Calculated properties

Task: estimate the optB88-vdW//PBE0-D3(BJ) result for the gas-phase reaction ZrCl3 → ZrCl2 + Cl (remark: not checked against measurements; a ground state's spin is unsure).
Answer: enthalpy change for the reaction at 298 K 513.2 kJ mol⁻¹

Task: estimate the r2SCAN-D4//PBE0-D3(BJ) result for the gas-phase reaction TaBr5 + H2 → TaHBr4 + HBr (remark: not checked against measurements).
Answer: ΔH(298 K) of reaction 111.1 kJ mol⁻¹

Task: estimate the ωB97M-V//PBE0-D3(BJ) result for the gas-phase reaction Ga(NEtMe) → Ga(NHMe) + C2H4 (remark: not checked against measurements).
Answer: ΔH(298 K) of reaction 80.8 kJ mol⁻¹, ΔGr at 298 K and 1 bar 32 kJ mol⁻¹, ΔGr at 500 K and 1 bar -2 kJ mol⁻¹ and ΔGr at 700 K and 1 bar -35 kJ mol⁻¹

Task: estimate the ωB97M-V//ωB97X-D3(BJ) result for the gas-phase reaction HfCpCl3 + Si(NH2)(OSiH3)3 → Hf(NHSi(OSiH3)3)Cl3 + CpH (second reactant: a molecular model of an amino group on oxide; surface modeled: silicon oxynitride) (remark: not checked against measurements; the new group bends back onto the metal, which a surface may not allow).
Answer: molar reaction enthalpy ΔrH at T = 298 K 43.6 kJ mol⁻¹, ΔG_rxn (100 °C, 1 bar) 58.0 kJ mol⁻¹, ΔG_rxn (200 °C, 1 bar) 62.1 kJ mol⁻¹, ΔG_rxn (300 °C, 1 bar) 66.3 kJ mol⁻¹ and ΔG_rxn (400 °C, 1 bar) 70.6 kJ mol⁻¹

Q: What does CCSD(T)//PBE0-D3(BJ) give for the gas-phase reaction CH3C(CH2)NC(CH3)NC(CH3)CH3 → CH3C(CH3)NC(CH3)NH + CH2CCH2 (remark: not checked against measurements)?
A: The enthalpy change for the reaction at 298 K is 141.6 kJ mol⁻¹.

Task: estimate the optB88-vdW//PBE0-D3(BJ) result for the gas-phase reaction NCCHO → HCN + CO (remark: not checked against measurements).
Answer: enthalpy change for the reaction at 298 K -1.4 kJ mol⁻¹

Task: estimate the ωB97M(2)//PBE0-D3(BJ) result for the gas-phase reaction Ge(OMe)4 + NH3 → Ge(NH2)(OMe)3 + MeOH (remark: not checked against measurements).
Answer: ΔH(298 K) of reaction 23.3 kJ mol⁻¹

Q: What does CCSD(T)//PBE0-D3(BJ) give for the gas-phase reaction VEt4 + H2O → VEt3(OH) + C2H6 (remark: not checked against measurements)?
A: The ΔH(298 K) of reaction is -156.0 kJ mol⁻¹.